crystal	symmetry	case	method	remark	N(E) within ~0.2 eV of EF [states/eV per atom]
Zn4Ag3Rh(110) slab	P4/mmm, #123	10.8 Å film	HSE06	doubtful	0.257